Computed values

GAM predicts that Hg-site Zn (Zn_Hg) (site 1 of 3) in tetragonal Cd2Hg5Te7 (I-4m2, No. 119) (1 in 10) (remark: doubtful: it includes the strain energy of another functional's geometry) has a substitution energy of -0.5 eV.
hybrid DFT (HSE06) gives S-site C (C_S) in tetragonal TiS2 (I41/amd, No. 141) (1 in 16) (remark: doubtful: it includes the strain energy of another functional's geometry) a substitution energy of 5.2 eV.
vdW-DF2 predicts that Ta substituting for Nb in NbW6Mo (P4/mmm) (1 in 4) (remark: doubtful: it includes the strain energy of another functional's geometry) has a substitution energy of -0.1 eV.
BLYP gives Te-site Bi (Bi_Te) (site 2 of 3) in monoclinic ordered ZnSe0.5Te0.5 (Cm, No. 8) (1 in 9) (remark: doubtful: it includes the strain energy of another functional's geometry) a substitution energy of 1.9 eV.
SevenNet-0 (machine-learned potential) gives Al-site Ge (Ge_Al) (site 1 of 2) in rhombohedral InAl2P3 (R3, No. 146) (1 in 16) a substitution energy of 1.2 eV.
r2SCAN+rVV10 predicts that Ru-site Mn (Mn_Ru) in hexagonal NaBa3Ru2O9 (P63/mmc, No. 194) (1 in 4) (remark: not the ground state; doubtful: it includes the strain energy of another functional's geometry) has a substitution energy of -1.8 eV.
PET-OMat-S (machine-learned potential) gives P substituting for N (4-fold site) in Hf4N5 (I4/m) (1 in 20) a substitution energy of 2.5 eV.
DFT (r2SCAN) predicts that Cl-site Se (Se_Cl) (next to 2 Cd and 2 Sr) in monoclinic SrPbCdO2Cl2 (Cm, No. 8) (1 in 8) has a substitution energy of 2.7 eV.
DFT (LDA) predicts that Sc-site In (In_Sc) in rhombohedral Y2Sc2GaN5 (R-3m, No. 166) (1 in 6) (remark: doubtful: it includes the strain energy of another functional's geometry) has a substitution energy of 4.6 eV.
PET-MAD-S 1.6 (machine-learned potential) predicts that Ti-site Pb (Pb_Ti) (site 4 of 4) in monoclinic HfTi4NbN6 (Pm, No. 6) (1 in 8) has a substitution energy of 7.6 eV.
hybrid DFT (HSE06) gives Ir-site Al (Al_Ir) in cubic Nb3Ir (Pm-3n, No. 223) (1 in 8) a substitution energy of 1.4 eV.
DFT (r2SCAN) gives Si-site Re (Re_Si) (site 4 of 5) in 15R-SiC (1 in 35) a substitution energy of 5.0 eV.
PET-OMat-S (machine-learned potential) gives Ag-site In (In_Ag) in hexagonal TiAg2 (P6/mmm, No. 191) (1 in 18) a substitution energy of -0.4 eV.
MS1 gives Ni-site Zn (Zn_Ni) (4-fold site) in tetragonal AuNi5Te8 (I-4m2, No. 119) (1 in 10) (remark: doubtful: it includes the strain energy of another functional's geometry) a substitution energy of 0.1 eV.
DFT (r2SCAN) gives Sn-site Bi (Bi_Sn) in rhombohedral TiSn3S7Se (R3m, No. 160) (1 in 6) a substitution energy of 1.1 eV.
PET-OMat-S (machine-learned potential) predicts that Ru substituting for Co in inverse Heusler Mn2CoGa (F-43m) (1 in 8) has a substitution energy of 0.2 eV.
TM predicts that As substituting for Ge in Ta6AlGe (Pm-3) (1 in 4) (remark: doubtful: it includes the strain energy of another functional's geometry) has a substitution energy of -0.1 eV.
r2SCAN+D3(BJ) predicts that Bi-site Se (Se_Bi) in hexagonal K4Na2AsBi (P-6m2, No. 187) (1 in 4) (remark: doubtful: it includes the strain energy of another functional's geometry) has a substitution energy of -1.1 eV.
SevenNet-l3i5 (machine-learned potential) predicts that Bi-site Ge (Ge_Bi) in beta-KP2BiSe6 (1 in 4) has a substitution energy of 0.6 eV.
GAM gives S-site Sb (Sb_S) (next to 1 Li) in monoclinic Li2ThTl2S4 (C2/m, No. 12) (1 in 16) (remark: doubtful: it includes the strain energy of another functional's geometry) a substitution energy of 3.2 eV.
hybrid DFT (HSE06) gives Al-site Ge (Ge_Al) in cubic AlF3 (Pm-3m, No. 221) (1 in 16) a substitution energy of 7.7 eV.
mBEEF gives Bi substituting for Te (site 1 of 3) in Mg2CdTe3 (Cc) (1 in 18) (remark: doubtful: it includes the strain energy of another functional's geometry) a substitution energy of 2.6 eV.
r2SCAN+SOC predicts that C-site B (B_C) (next to 6 Ti) in rhombohedral Ti2Mo2C3 (R-3m, No. 166) (1 in 12) has a substitution energy of 1.4 eV.
WC predicts that Sr-site Ba (Ba_Sr) (12-fold site) in monoclinic Sr3Pt4Ge2 (C2/m, No. 12) (1 in 9) (remark: doubtful: it includes the strain energy of another functional's geometry) has a substitution energy of 0.1 eV.
hybrid DFT (HSE06) predicts that Br-site I (I_Br) (site 1 of 2) in rhombohedral ordered AgSn0.5Ge0.5Br3 (R3, No. 146) (1 in 18) (remark: doubtful: it includes the strain energy of another functional's geometry) has a substitution energy of 0.4 eV.
DFT-PBEsol gives Ti-site Nb (Nb_Ti) in cubic TiTaCr4 (F-43m, No. 216) (1 in 4) a substitution energy of 0.3 eV.
hybrid DFT (HSE06) predicts that S-site As (As_S) (next to 1 Hf) in orthorhombic Ba2HfOS3 (Immm, No. 71) (1 in 15) (remark: doubtful: it includes the strain energy of another functional's geometry) has a substitution energy of 3.0 eV.
PET-OMat-S (machine-learned potential) gives Al-site Mn (Mn_Al) (next to 9 Al and 3 Mo) in monoclinic MoAl5 (C2/c, No. 15) (1 in 30) a substitution energy of 0.5 eV.
DFT-PBEsol gives Nb-site vanadium in cubic Nb3Ru (Pm-3n, No. 223) (1 in 24) a substitution energy of 0.1 eV.
DFT-PBEsol predicts that Lu-site Sc (Sc_Lu) in trigonal LuPdSn (P31m, No. 157) (1 in 9) has a substitution energy of 0.1 eV.
DFT (LDA) gives In-site Cd (Cd_In) in cubic ZrRhNiIn (F-43m, No. 216) (1 in 8) (remark: doubtful: it includes the strain energy of another functional's geometry) a substitution energy of 0.4 eV.
rev-vdW-DF2 predicts that Ta-site Zr (Zr_Ta) (site 1 of 4) in cubic Ta15W (Pm-3m, No. 221) (1 in 30) (remark: doubtful: it includes the strain energy of another functional's geometry) has a substitution energy of 0.4 eV.